## PtSi [Pnma], rearranged defect that started as C on the Pt site
DFT-PBEsol results
remark: not checked against measurements; a lower pair with a displaced host atom isn't counted; the crystal distorts easily, so it may depend on the cell; a host atom left its site as it relaxed
formation energy relative to that of C's most stable site (extreme Pt-rich limit, where a native defect costs no energy): 0.00 eV
formation energy relative to that of C's most stable site (extreme Si-rich limit, where a native defect costs no energy): 0.00 eV
formation energy relative to that of C's most stable site (chemical potentials midway between their two extremes): 0.00 eV